Computed values

crystal, symmetry, system, theory, remark, result
InGaZnO4, P2/m, "Li on Zn's site next to interstitial H, with its cations ordered, in its lowest form at each charge", HSEsol, not checked against measurements, "P_min (q = 0), lowest principal value of the elastic dipole tensor P_ij (P > 0 for expansion) -4.2 eV; P_2 (q = 0), elastic dipole tensor eigenvalue with P_1 ≤ P_2 ≤ P_3 (positive for expansion) -0.9 eV; elastic dipole tensor, max. principal value (q = 0, > 0 for expansion) 3.1 eV"
polar orthorhombic HfO2, Pca21, "native oxygen interstitial complexed with hydrogen in an interstitial position, in its lowest form at each charge", DD-r2SCAN, not checked against measurements, "lowest principal value of the defect elastic dipole, q = -1, Fermi energy at the valence-band maximum (expansion positive) 7.3 eV; intermediate principal value of the elastic dipole tensor (positive = expansive) for charge state -1, Fermi level at the VBM 13.5 eV; largest principal elastic dipole component, q = -1, Fermi level referenced to and set at the VBM (positive sign for lattice dilation) 20.1 eV"
low quartz (SiO2), -, "fluorine in an interstitial position complexed with an arsenic dopant on a silicon site, in its lowest form at each charge", HSE06, the supercell may bias an open shell's anisotropy; not checked against measurements, "lowest principal value of the defect elastic dipole, q = +1, Fermi energy at the valence-band maximum (expansion positive) -1.6 eV; intermediate principal value of the elastic dipole tensor (positive = expansive) for charge state +1, Fermi level at the VBM 1.3 eV; largest principal elastic dipole component, q = +1, Fermi level referenced to and set at the VBM (positive sign for lattice dilation) 2.6 eV"
CuAu-type In0.5Ga0.5As, -, "carbon dopant on an arsenic site, an ordered alloy, in its lowest form at each charge", DD-r2SCAN, not checked against measurements, "lowest principal value of the defect elastic dipole, q = -1, Fermi energy at the valence-band maximum (expansion positive) -14.0 eV; intermediate principal value of the elastic dipole tensor (positive = expansive) for charge state -1, Fermi level at the VBM -11.7 eV; largest principal elastic dipole component, q = -1, Fermi level referenced to and set at the VBM (positive sign for lattice dilation) -10.4 eV"
ordered Hf0.5Zr0.5O2, Pc, "vacant oxygen site complexed with a silicon dopant on a hafnium site, an ordered alloy, in its lowest form at each charge", HSE06, not checked against measurements, "P_min (q = 0), lowest principal value of the elastic dipole tensor P_ij (P > 0 for expansion) 3.2 eV; P_2 (q = 0), elastic dipole tensor eigenvalue with P_1 ≤ P_2 ≤ P_3 (positive for expansion) 6.5 eV; elastic dipole tensor, max. principal value (q = 0, > 0 for expansion) 10.2 eV"
HfSiO4, I41/amd, "La on Hf's site, in its lowest form at each charge", HSEsol, the supercell may bias an open shell's anisotropy; not checked against measurements, "P_min (q = 0), lowest principal value of the elastic dipole tensor P_ij (P > 0 for expansion) 24.0 eV; P_2 (q = 0), elastic dipole tensor eigenvalue with P_1 ≤ P_2 ≤ P_3 (positive for expansion) 27.7 eV; elastic dipole tensor, max. principal value (q = 0, > 0 for expansion) 31.5 eV"
beta-Si3N4, -, "hydrogen in an interstitial position complexed with a phosphorus dopant on a silicon site, in its lowest form at each charge", r²SCAN, not checked against measurements, "P_min (q = 0), lowest principal value of the elastic dipole tensor P_ij (P > 0 for expansion) -5.9 eV; P_2 (q = 0), elastic dipole tensor eigenvalue with P_1 ≤ P_2 ≤ P_3 (positive for expansion) 6.3 eV; elastic dipole tensor, max. principal value (q = 0, > 0 for expansion) 10.7 eV"
MgO, Fm-3m, "Li on Mg's site, in its lowest form at each charge", DD-r2SCAN, the supercell may bias an open shell's anisotropy; not checked against measurements, "lowest principal value of the defect elastic dipole, q = +1, Fermi energy at the valence-band maximum (expansion positive) 1.3 eV; intermediate principal value of the elastic dipole tensor (positive = expansive) for charge state +1, Fermi level at the VBM 3.8 eV; largest principal elastic dipole component, q = +1, Fermi level referenced to and set at the VBM (positive sign for lattice dilation) 4.0 eV"
hcp Ti, -, substitutional sulfur atom, RPBE, the same calculation in PBEsol missed its lab check, "lowest eigenvalue of the elastic dipole tensor (positive for lattice expansion) -13.2 eV; intermediate eigenvalue of the elastic dipole tensor (positive for lattice expansion) -8.4 eV; elastic dipole tensor, max. principal value (> 0 for expansion) 7.6 eV"
wurtzite GaN, -, "native nitrogen interstitial complexed with hydrogen in an interstitial position, in its lowest form at each charge", r²SCAN, not checked against measurements, "lowest principal value of the defect elastic dipole, q = +1, Fermi energy at the valence-band maximum (expansion positive) 13.7 eV; intermediate principal value of the elastic dipole tensor (positive = expansive) for charge state +1, Fermi level at the VBM 14.4 eV; largest principal elastic dipole component, q = +1, Fermi level referenced to and set at the VBM (positive sign for lattice dilation) 25.0 eV"
ε-CoSi, -, germanium dopant on a silicon site, RPBE, a doubtful electronic state; not checked against measurements, "lowest eigenvalue of the elastic dipole tensor (positive for lattice expansion) 3.7 eV; intermediate eigenvalue of the elastic dipole tensor (positive for lattice expansion) 3.7 eV; elastic dipole tensor, max. principal value (> 0 for expansion) 4.9 eV"
wurtzite AlN, P63mc, "zinc in an interstitial position, in the lowest form on its migration path", HSE06, a rival form or path lies close; not checked against measurements, "P_min (q = 0), lowest principal value of the elastic dipole tensor P_ij (P > 0 for expansion) 12.7 eV; P_2 (q = 0), elastic dipole tensor eigenvalue with P_1 ≤ P_2 ≤ P_3 (positive for expansion) 20.2 eV; elastic dipole tensor, max. principal value (q = 0, > 0 for expansion) 34.7 eV"